When the reaction AlI3* + CuCl* → AlClI3* + Cu* on Al-terminated θ-CuAl2(001) is calculated with r²SCAN+rVV10//rev-vdW-DF2 (remark: this method puts whole depositions too far uphill; an adsorbate has partly split; the surface itself rearranges), the Δ_rE for separately adsorbed species is 0.04 eV. When the decomposition of CHC(CH)CH* to CHCCH* + CH* on the Si-terminated (10-11) facet of hexagonal-phase MoSi2 is calculated with optB88-vdW//rev-vdW-DF2 (remark: not checked against measurements), the Δ_rE for separately adsorbed species is 0.08 eV. When the etch step (*O)2(*SiH)SiH + F2(g) → (*O)(*SiH)SiHF + *OF (F2 breaking the Si-O back bond; O inserted in two of its back bonds) on Si(100)-2×1 with the dangling bond of every dimer atom saturated by one H (1.18 nm² cell) is calculated with HSE06-D3(BJ)//r²SCAN+rVV10 (remark: not checked against measurements), the relative energy of the product (separated reactants = 0) is -1.47 eV. When SiH3OC(CF3)(CHC(CF3)(O))* → hfac* + SiH3* on Rh(211) (hfac: hexafluoroacetylacetonate) is calculated with rev-vdW-DF2 (remark: not checked against measurements; a bond is so stretched that an adsorbate may be little more than its pieces), the Δ_rE for separately adsorbed species is -1.61 eV. When the reaction Hf(NMe2)4 → C8H23HfN4* + H* (by C-H scission; Hf(NMe2)4 = tetrakis(dimethylamido)hafnium) at a full inhibitor layer of 3-hexyne (bound by hexyne → C6H9* + ½ H2; 2.7 per nm²), less one molecule per cell, on bare Cu(111) (1.48 nm² cell) is calculated with rev-vdW-DF2//r²SCAN+rVV10 (remark: not checked against measurements; the inhibitors move aside, over an unknown barrier), the final-state energy with products adsorbed, relative to reactants at infinite separation is 0.14 eV. When the reaction Si-Si + HCl → Si-Cl + H-Si of one molecule with one Si-Si bond in a-SiC:H with 42 at.% H (modeled as Si40C44H60) (at one 2.39 Å bond picked as typical, with the attacked Si bonded to 1 H, 2 C and 1 Si, and the leaving Si to 2 C and 2 Si at angles of 95°, 115° and 130° to the bond) is calculated with r²SCAN+rVV10 (remark: this method missed its lab check on reaction energies; the glass is a bond-switching model), the reaction energy relative to the gas-phase molecule and the pristine glass (negative = exothermic) is 0.32 eV. We ran optB88-vdW//r²SCAN+rVV10 on the reaction OH* + EtSH → SEt* + H2O (EtSH = ethanethiol) on a-HfO2 with a surface OH coverage of 6.7 per nm² (1.19 nm² cell) (remark: not checked against measurements; one patch of a glass that a learned potential made) and found that its final-state energy with products adsorbed, relative to reactants at infinite separation is -0.78 eV, its reaction energy between isolated reactants and isolated products is 0.11 eV, its reaction energy from the separated reactants to the separated products, with the surface annealed is 0.02 eV and its desorption energy of the gaseous by-product is 0.90 eV. We ran r²SCAN+rVV10 on the reaction [C4H10N]* + MoCl5 → Cl* + [C4H10N]MoCl4 at a full inhibitor layer of butylamine (bound by BuNH2 → C4H10N* + ½ H2; 5.9 per nm²) on bare Mo(110) (1.54 nm² cell) (remark: not checked against measurements) and found that its final-state energy with products adsorbed, relative to reactants at infinite separation is -1.55 eV and its reaction energy between isolated reactants and isolated products is -0.02 eV. When the reaction BuPO3H2 → O2P(OH)Bu* + H* (by O-H scission; BuPO3H2 = butylphosphonic acid) on hydroxylated monoclinic ZrO2(-111), with 4.5 bridging OH per nm² (1.33 nm² cell) is calculated with r²SCAN+rVV10 (remark: not checked against measurements; the product is barely a minimum), the final-state energy with products adsorbed, relative to reactants at infinite separation is -2.47 eV. We ran rev-vdW-DF2 on the reaction CCCCC* → CCC* + C2* on Si-terminated PtSi(011) (axes b < a < c) (remark: not checked against measurements; the surface itself rearranges) and found that its Δ_rE for separately adsorbed species is 1.40 eV. When the reaction RuCl4* + AlH2* → AlH2Cl* + RuCl3* on the Al-terminated RuAl(100) surface is calculated with r²SCAN+rVV10//rev-vdW-DF2 (remark: this method puts whole depositions too far uphill; a bond is so stretched that an adsorbate may be little more than its pieces), the Δ_rE for separately adsorbed species is -0.48 eV. We ran optB88-vdW//rev-vdW-DF2 on the reaction CN* → C* + N* on Ru(0001) precovered with 5.9 N per nm² (1.02 nm² cell) (remark: not checked against measurements) and found that its Δ_rE for separately adsorbed species is 0.59 eV. We ran rev-vdW-DF2 on the reaction Ti(N(CH3)2)2(NH2)Cl2* → Ti(N(CH3)2)2(NH)Cl2* + H* on N/Ti-terminated TiN(100) (remark: this method puts whole depositions too far uphill) and found that its Δ_rE for separately adsorbed species is 0.57 eV. When Ir(211): BHOC(CH3)(CHC(CH3)(O))* -> BOC(CH3)(CHC(CH3)(O))* + H* is calculated with r²SCAN+rVV10//rev-vdW-DF2 (remark: not checked against measurements), the Δ_rE for separately adsorbed species is -1.22 eV. When the elementary step *BH → *B + *H on W(110) is calculated with optB88-vdW//rev-vdW-DF2 (remark: not checked against measurements), the Δ_rE for separately adsorbed species is 0.07 eV. When the etch step *CoI + *I → CoI2(g) (the Co is an adatom, and takes I from the terrace) on Co(0001) at a terrace loading of 4.8 I/nm² (0.84 nm² cell) is calculated with rev-vdW-DF2//r²SCAN+rVV10 (remark: not checked against measurements; another form of the site takes a further ligand with no barrier; other bonds change too), the ΔE_rxn (to adsorbed products) is -0.34 eV. When the reaction Si-O + NH3 → Si-NH2 + H-O of one molecule with one Si-O bond in amorphous carbon-doped silicon oxide (SiCOH) with a methyl/Si molar ratio of unity (represented by Si22C22O33H66) (at one 1.62 Å bond picked as typical, with the attacked Si bonded to 3 O and 1 C, and the leaving O to 2 Si at an angle of 150° to the bond) is calculated with rev-vdW-DF2 on r²SCAN+rVV10 geometries (remark: the same calculation in r2SCAN+rVV10 missed its lab check on reaction energies; the glass is a bond-switching model), the reaction energy relative to the gas-phase molecule and the pristine glass (negative = exothermic) is 0.33 eV. We ran RPBE//r²SCAN+rVV10 on the etch step (*NH)(*O)2SiF + H(g) → (*O)2SiHF + *NH• (H• breaking the Si-N back bond, from the Si side; NH in place of one of the site's O neighbours) on hydroxylated (101) surface of α-cristobalite SiO2 with 4.9 single silanol groups nm⁻² (1.63 nm² cell) (remark: not checked against measurements; the product is barely a minimum) and found that its energy of reaction, separated reactants to product is 1.74 eV. We ran optB88-vdW//rev-vdW-DF2 on *COH → *CO + *H on the Ni/Si-terminated NiSi(111) facet (remark: not checked against measurements) and found that its Δ_rE for separately adsorbed species is -0.99 eV. When the reaction [C2H3O2]* + MoO2Br2 → Br* + [C2H3O2]MoO2Br at a full inhibitor layer of acetic acid (bound by AcOH + NH2* → C2H3O2* + NH3; 4.3 per nm²) on NH2/NH-terminated amorphous Si3N4 (4.3 NH2/nm², 4.3 NH/nm²) (1.16 nm² cell) is calculated with HSE06-D3(BJ)//r²SCAN+rVV10 (remark: not checked against measurements; its edge-sharing tetrahedra may be unusually reactive; one patch of a glass that a learned potential made; the separated products may be too high; the slab has a lower form), the reaction energy between isolated reactants and isolated products is 0.56 eV. When the reaction GeH2* → GeH* + H* (decomposition of an adsorbed fragment; the group's H moves to a surface Si atom that is two bonds from its site) bridging the two atoms of one dimer (Si and Si) on otherwise adsorbate-free Si0.5Ge0.5(001) 2×1 surface, epitaxially strained to Si (−2.0%) (2.36 nm² cell) is calculated with rev-vdW-DF2//r²SCAN+rVV10 (remark: not checked against measurements; one random arrangement of the alloy), the energy of the products relative to the reactants is -0.21 eV and the reaction energy to the product, at the best site found is -0.31 eV. When scission of SiF3I* into SiF2I* and F* on the (100) face of the δ phase of Ni2Si terminated by Ni (axes b < a < c) is calculated with rev-vdW-DF2 (remark: not checked against measurements; a bond is so stretched that an adsorbate may be little more than its pieces), the Δ_rE for separately adsorbed species is -0.80 eV. We ran RPBE//rev-vdW-DF2 on the reaction Sc(C2H4)Cp2* → ScCp2* + C2H4* on Al/Sc-terminated Al3Sc(111) (remark: this method puts whole depositions too far uphill) and found that its Δ_rE for separately adsorbed species is 0.25 eV. When the surface reaction TiCl(ads) → Ti(ads) + Cl(ads) on Si-terminated C49-phase TiSi2(021) (a < c < b setting) is calculated with RPBE//rev-vdW-DF2 (remark: this method puts whole depositions too far uphill), the Δ_rE for separately adsorbed species is 0.89 eV.